Computed values

calcium hafnium silicide (CaHfSi2) (Amm2, No. 38) | LDA (remark: without LO-TO splitting) | highest zone-center phonon frequency 401 cm-1